Simulation summary

orthorhombic Mg₂BiBr (space group Cmcm)
functional: r²SCAN+rVV10
hole mass (along a): 0.098 m_e
hole mass (along c): 0.89 m_e
hole mass (along b): 12 m_e